Ba1 Cu1 Rh1 Sb2 in P4/nmm, tetragonal by DFT-r2SCAN → worst-axis resistivity scaling figure of merit ρ_0 × λ 97.3 ×10⁻¹⁶ Ω m²
Ba4 Pd3 Pt1 in Pmm2, orthorhombic by DFT-r2SCAN → worst-axis resistivity scaling figure of merit ρ_0 × λ 183 ×10⁻¹⁶ Ω m²
C3 La2 Mo1 W1 in Cm, monoclinic by DFT-r2SCAN → worst-axis resistivity scaling figure of merit ρ_0 × λ 34.3 ×10⁻¹⁶ Ω m²
Fe6 Ge6 Zr1 in P6/mmm, hexagonal by DFT-r2SCAN → worst-axis resistivity scaling figure of merit ρ_0 × λ 122 ×10⁻¹⁶ Ω m²
Ca4Mg3In in R-3m by DFT-r2SCAN → worst-axis resistivity scaling figure of merit ρ_0 × λ 15.0 ×10⁻¹⁶ Ω m²
Sc6CAs2 in P21/c by DFT-r2SCAN → worst-axis resistivity scaling figure of merit ρ_0 × λ 57.2 ×10⁻¹⁶ Ω m², current spin polarization 26 %
Ba1 Ni1 Sr1 in P2_1/m, monoclinic by r2SCAN+rVV10 → worst-axis resistivity scaling figure of merit ρ_0 × λ 92.3 ×10⁻¹⁶ Ω m²
Mg1 Ni2 Ta1 in P4/mmm, tetragonal by DFT-r2SCAN → worst-axis resistivity scaling figure of merit ρ_0 × λ 15.1 ×10⁻¹⁶ Ω m²
MgSb2 in Immm by r2SCAN+rVV10 → worst-axis resistivity scaling figure of merit ρ_0 × λ 19.5 ×10⁻¹⁶ Ω m²
Sc2 Si2 Zn1 in C2/m, monoclinic by DFT-r2SCAN → worst-axis resistivity scaling figure of merit ρ_0 × λ 29.7 ×10⁻¹⁶ Ω m²
Pd6 Sc1 Y5 in Immm, orthorhombic by DFT-r2SCAN → worst-axis resistivity scaling figure of merit ρ_0 × λ 11.8 ×10⁻¹⁶ Ω m²
La2 P2 Pd1 Rh1 in P-6m2, hexagonal by DFT-r2SCAN → worst-axis resistivity scaling figure of merit ρ_0 × λ 471 ×10⁻¹⁶ Ω m²